DFT results

- K₂U(PO₄)₂ (space group P3̄): r²SCAN+U shifted to the HSE06 gap long-wavelength refractive index 1.59, optical dielectric constant 2.53, refractive index at 589 nm 1.61, birefringence in the long-wavelength limit 0.010, birefringence at 589 nm 0.010, constringence 53
- W₂Pd₃Pt (space group Pmm2): DFT (r2SCAN) (remark: metallic, and in good metals electrons carry most of the heat) κe at 300 K (Wiedemann–Franz, PBEsol) 42 W m⁻¹ K⁻¹, B/G ratio 2.23, longitudinal sound velocity vL 5.19 km/s, transverse acoustic velocity 2.75 km/s, Debye-averaged speed of sound 3.07 km/s, Debye characteristic temperature 372 K, minimum lattice thermal conductivity 0.98 W m⁻¹ K⁻¹
- MgAs₂Se₄ (space group C2/m): DFT (r2SCAN) calculated band gap Eg 1.00 eV
- TiCo₂Sn₂ (space group Pmmn): DFT (r2SCAN) avg. Bader charge (Ti) 1.34 e, avg. Bader charge (Co) -0.74 e, avg. Bader charge (Sn) 0.07 e
- Rb2P3 (space group Fddd): r²SCAN+rVV10 ΔHf -0.57 eV atom⁻¹
- Ca₆CuAg₅ (space group Cmmm): DFT (r2SCAN) CIELAB lightness L* 85, a* value -3, b* value 17, CIELAB chroma 17
- Cu₂PtS₄ (space group Imma): DFT (r2SCAN) ⟨ε2^inter⟩ (800–2500 nm) 16
- Ba5Zn4In (space group P4/mmm): DFT (r2SCAN) ρλ product along the least favorable axis 23.9 ×10⁻¹⁶ Ω m²